Simulation summary

r2SCAN+rVV10 gives KBa2PCl2 [P63/mmc] a net magnetic moment μ of 0.00 μB per atom.
r2SCAN+rVV10 predicts that As6 Ca6 Ni2 Zn3 [P-62m] has a bulk modulus B of 56 GPa.
r2SCAN+U predicts that Cu3 O4 Pb1 [Pm-3n] has a largest site-resolved magnetic moment of 0.49 μB, a magnetization of 0.00 T, a modulus of the electron spin polarization P(EF) of 0.00 % and an energy change from FM to the most stable non-FM ordering of -7 meV per magnetic atom.
r2SCAN+rVV10 gives ZnIn2GeN4 [I-4] a G-modulus of 73 GPa and a Young's modulus (Y) of 191 GPa.
r2SCANh gives TlGe52Bi [R3m] a net magnetic moment μ of 0.00 μB per atom.
r2SCAN+U+rVV10 predicts that Cu1 Mg1 O10 Se2 Te2 [P-1] has a bulk modulus B of 46 GPa.
r2SCAN+U gives Al2 Ge2 Na1 Ni2 O12 Sb1 [C2] a bulk modulus B of 69 GPa.
r²SCAN predicts that the (103) facet of Al2 Ni3 Si3 [Pmmn] (spin polarisation off) has a work function φ of 4.51 eV.
r2SCAN+rVV10 predicts that Al1 Hf4 In2 N2 [P63/mmc] has a V/N of 16.9 Å³/atom.
r2SCAN+U predicts that Cs3 Mo2 O24 S6 Tl1 [P-3] has a V/N of 16.1 Å³/atom.
r²SCAN predicts that N5 O2 Zr6 [R-3m] has a G-modulus of 90 GPa and a Young's modulus (Y) of 222 GPa.
QSGW predicts that Li2 N2 Ti1 [Pmma] has a calculated band-gap energy of 3.19 eV.